tetragonal SnCaS2F in P4/nmm was studied in r2SCAN+rVV10, where its bare intraband plasma frequency ħω_p equals 4.18 eV, its smallest principal Drude plasma energy ħω_p equals 0.12 eV, its lowest plasmon energy equals 1.84 eV, its interband absorption edge equals 1.82 eV, its extent of the optically clear region above the plasmon energy equals 0.00 eV and its solar energy absorption of an opaque layer equals 58 %. tetragonal PtRhFeMo in I-4m2 was studied in r²SCAN, where its bare intraband plasma frequency ħω_p equals 4.78 eV, its smallest principal Drude plasma energy ħω_p equals 4.72 eV, its solar energy absorption of an opaque layer equals 38 %, its VLT (10 nm film) equals 11 %, its spectral extent of optical hyperbolicity equals 0.00 eV and its average interband ε₂ between 800 and 2500 nm equals 38. Within r²SCAN, hcp Ag in P63/mmc is found to have a bare intraband plasma frequency ħω_p of 9.25 eV, a lowest plasmon energy of 3.30 eV, an interband absorption edge of 1.47 eV, an extent of the optically clear region above the plasmon energy of 0.00 eV, a quasi-static Q_LSPR (−ε_1/ε_2) at 633 nm of 5.7 and a solar energy absorption of an opaque layer of 9 %. Measurements on Ag (Fm-3m) find a plasma energy of 9 eV. tetragonal In2CdIrRb in P4/mmm was studied in r²SCAN, where its bare intraband plasma frequency ħω_p equals 2.30 eV, its lowest plasmon energy equals 0.69 eV, its extent of the optically clear region above the plasmon energy equals 0.60 eV, its solar energy absorption of an opaque layer equals 62 %, its VLT (10 nm film) equals 29 % and its spectral extent of optical hyperbolicity equals 0.05 eV. Within r²SCAN, monoclinic GaNi8Si2 in C2/m is found to have a bare intraband plasma frequency ħω_p of 4.54 eV, a smallest principal Drude plasma energy ħω_p of 4.26 eV, a lowest plasmon energy of 19.01 eV, a quasi-static Q_LSPR (−ε_1/ε_2) at 633 nm of 0.46, a solar energy absorption of an opaque layer of 37 % and a VLT (10 nm film) of 32 %. LaPdCuSn2 in P21/m was studied in r²SCAN, where its bare intraband plasma frequency ħω_p equals 4.87 eV, its smallest principal Drude plasma energy ħω_p equals 3.90 eV, its lowest plasmon energy equals 12.73 eV, its quasi-static Q_LSPR (−ε_1/ε_2) at 633 nm equals 0.16, its solar energy absorption of an opaque layer equals 43 % and its VLT (10 nm film) equals 34 %. SrZrPt2 in P4/mmm was studied in r²SCAN, where its bare intraband plasma frequency ħω_p equals 4.60 eV, its smallest principal Drude plasma energy ħω_p equals 3.66 eV, its lowest plasmon energy equals 11.54 eV, its solar energy absorption of an opaque layer equals 44 %, its VLT (10 nm film) equals 33 % and its spectral extent of optical hyperbolicity equals 0.00 eV. Within r²SCAN, Zr3Ni4Si2 in P-62m is found to have a bare intraband plasma frequency ħω_p of 3.12 eV, a smallest principal Drude plasma energy ħω_p of 2.19 eV, a lowest plasmon energy of 16.44 eV, a solar energy absorption of an opaque layer of 44 %, a VLT (10 nm film) of 18 % and a spectral extent of optical hyperbolicity of 0.00 eV. Within r²SCAN, tetragonal TiZrMg2 in P4mm is found to have a bare intraband plasma frequency ħω_p of 3.68 eV, a smallest principal Drude plasma energy ħω_p of 2.76 eV, a lowest plasmon energy of 12.67 eV, a quasi-static Q_LSPR (−ε_1/ε_2) at 633 nm of 0.18, a solar energy absorption of an opaque layer of 36 % and a VLT (10 nm film) of 16 %. Within r²SCAN, rhombohedral Al7Zr6 in R-3m is found to have a bare intraband plasma frequency ħω_p of 2.28 eV, a smallest principal Drude plasma energy ħω_p of 2.13 eV, a lowest plasmon energy of 16.39 eV, a quasi-static Q_LSPR (−ε_1/ε_2) at 633 nm of 0.08, a solar energy absorption of an opaque layer of 41 % and a VLT (10 nm film) of 20 %. Within r2SCAN+rVV10, hexagonal Bi3Pd3Sr in P63/m is found to have a bare intraband plasma frequency ħω_p of 3.05 eV, a smallest principal Drude plasma energy ħω_p of 2.53 eV, a lowest plasmon energy of 10.96 eV, a quasi-static Q_LSPR (−ε_1/ε_2) at 633 nm of 0.15, a solar energy absorption of an opaque layer of 43 % and a VLT (10 nm film) of 32 %. Within r²SCAN, MgRh4Sn2 in R-3m is found to have a bare intraband plasma frequency ħω_p of 5.22 eV, a smallest principal Drude plasma energy ħω_p of 5.07 eV, a lowest plasmon energy of 17.27 eV, a quasi-static Q_LSPR (−ε_1/ε_2) at 633 nm of 0.31, a solar energy absorption of an opaque layer of 43 % and a VLT (10 nm film) of 32 %. tetragonal IrRh4Sc5 in P4/mmm was studied in r²SCAN, where its bare intraband plasma frequency ħω_p equals 3.98 eV, its smallest principal Drude plasma energy ħω_p equals 3.88 eV, its lowest plasmon energy equals 11.17 eV, its quasi-static Q_LSPR (−ε_1/ε_2) at 633 nm equals 0.69, its solar energy absorption of an opaque layer equals 40 % and its VLT (10 nm film) equals 45 %. orthorhombic Ca5Ge2P in Pbam was studied in r²SCAN, where its bare intraband plasma frequency ħω_p equals 2.65 eV, its smallest principal Drude plasma energy ħω_p equals 0.16 eV, its lowest plasmon energy equals 12.76 eV, its solar energy absorption of an opaque layer equals 58 %, its VLT (10 nm film) equals 32 % and its spectral extent of optical hyperbolicity equals 0.98 eV. Within r²SCAN, orthorhombic Ir3RuO8 in Immm is found to have a bare intraband plasma frequency ħω_p of 3.04 eV, a smallest principal Drude plasma energy ħω_p of 2.59 eV, a lowest plasmon energy of 8.70 eV, a quasi-static Q_LSPR (−ε_1/ε_2) at 633 nm of 0.29, a solar energy absorption of an opaque layer of 59 % and a VLT (10 nm film) of 75 %. CoBe12 in I4/mmm was studied in r²SCAN, where its bare intraband plasma frequency ħω_p equals 3.82 eV, its smallest principal Drude plasma energy ħω_p equals 3.60 eV, its lowest plasmon energy equals 20.09 eV, its solar energy absorption of an opaque layer equals 47 %, its VLT (10 nm film) equals 25 % and its spectral extent of optical hyperbolicity equals 0.00 eV.